Gd3AlVS7 (P63)
functional: r2SCAN shifted to the HSE06 gap
no(589 nm): 2.65
real part of the refractive index for E ∥ c at 589 nm: 2.69

Ac₄B₄Br₅ (C2/m)
functional: r2SCAN+rVV10
free-carrier plasma energy without interband screening: 1.71 eV
minimum unscreened plasma energy over polarizations: 0.04 eV
lowest plasmon energy ħω_pl: 1.84 eV
interband absorption edge: 0.43 eV
transparency window width above the plasmon energy: 0.00 eV
percentage of solar radiation absorbed by an opaque slab: 69 %

MnYbSb₂ (P4/nmm)
functional: r2SCAN meta-GGA
total magnetic moment per atom: 0.00 μ_B/atom

WEuF₆ (C2/m)
functional: r2SCAN+U
worst-axis ρ0λ: 573 ×10⁻¹⁶ Ω m²

Zr₂N (P4₂/mnm)
functional: r2SCAN meta-GGA
free-carrier plasma frequency: 3.98 eV
square root of the mean-square Fermi velocity: 4.81 ×10⁵ m/s
resistivity–mean free path product (ρλ): 15.3 ×10⁻¹⁶ Ω m²
minimum plasma energy ħω_p: 3.10 eV
maximum plasma energy ħω_p: 5.31 eV
ρ0λ along the best axis: 8.71 ×10⁻¹⁶ Ω m²

KCu2MoCl8 (P-1)
functional: r2SCAN+U+rVV10
spontaneous magnetization: 0.039 T

LiInBr4 (P-42c)
functional: r2SCAN+rVV10
electron effective mass: 0.52 m0

Ho₃NSe₃ (C2/c)
functional: r2SCAN meta-GGA
electron DOS effective mass: 0.55 m0
electron effective density of states (Nc) at 300 K: 1e+19 per cm³
E_CB2 − E_CB1: 0.22 eV
hole effective mass mh*: 0.63 m0
hole density-of-states effective mass: 0.68 m0
effective DOS Nv (T = 300 K): 1.4e+19 per cm³

Zn₈Pt₃ (C2/m)
functional: r2SCAN meta-GGA
elastic stiffness constant C44: 87.7 GPa
elastic stiffness constant C55: 53.5 GPa
elastic stiffness constant C66: 66.6 GPa
elastic stiffness constant C15: -14.9 GPa
elastic stiffness constant C25: -22.6 GPa
elastic stiffness constant C35: 25.8 GPa

BiSc₄Sb₃ (I4/mmm)
functional: r2SCAN+rVV10
N(EF) including spin-orbit coupling: 0.16 per eV per atom

C12H10CuN12 (P-1)
functional: r2SCAN+rVV10 shifted to the HSE06 gap
refractive index at 589 nm in a direction 55° from the b axis: 1.58
index of refraction at 589 nm for light polarized 37° from the c-axis: 1.86
principal refractive index at 589 nm (33° from a): 1.91

In₂NbTi (P4/mmm)
functional: r2SCAN meta-GGA
Ti 3d projected DOS at the Fermi level (states/eV per Ti atom): 0.84
Nb 4d projected DOS at the Fermi level (states/eV per Nb atom): 0.77
In 5s projected DOS at the Fermi level (states/eV per In atom): 0.009
In 5p projected DOS at the Fermi level (states/eV per In atom): 0.13